Simulation summary

With HSE06+D3, we obtain for tetragonal ZrTi₃O₈ (I4̄2d) a calculated band gap of 3.87 eV. With r2SCAN+rVV10, we obtain for the (001) monoclinic Rb₆PdGe₄Cl₂₄ surface (C2/m) a surface energy of 0.09 J/m2. With r2SCAN, we obtain for hexagonal Sc₂Ti₃B₁₀ (P6/mmm) an E_form of -1.02 eV per atom. With r2SCAN+U, we obtain for orthorhombic Ca₂Cu₃O₅ (Cmmm) a volume per atom of 11.8 Å³ per atom. Calculations on Ca4Tm9H4O8F15 (P63mc) with r2SCAN (remark: 4f moments left out) yield a magnetic moment per atom of 0.00 μB per atom. With Meep, on r2SCAN with the gap of HSE06, we obtain for triclinic In₂Ga₂TeSe₃Cl₄ (P1) a wire grid polariser extinction ratio (ER) at 193 nm of 41.3 dB and a wire-grid pass-axis transmission (193 nm) of 26 %. Calculations on tetragonal B₅As₄P (I4̄) with r2SCAN yield an E_form of -0.18 eV per atom. Calculations on monoclinic Ho₃Ni₂TaO₉ (P2₁/c) with r2SCAN+U yield a rigidity modulus of 83 GPa and a modulus of elasticity in tension of 216 GPa. Calculations on cubic CuAl₅S₈ (F4̄3m) with r2SCAN yield a volume per atom of 17.6 Å³ per atom. With r2SCAN+rVV10, we obtain for trigonal K₃BaCoHf₄O₁₂ (P3m1) a B0 of 138 GPa. With r2SCAN, we obtain for tetragonal Ag₂ZnSiTe₄ (I4̄2m) (temperature: 300) a c-axis κ_lat at 300 K from first-principles Boltzmann transport (r²SCAN) of 1.06 W/(m·K). With isotropic Eliashberg theory in r2SCAN, we obtain for monoclinic Pd₈AuGe₂ (C2/m) an isotropic Eliashberg Tc of 0.0 K.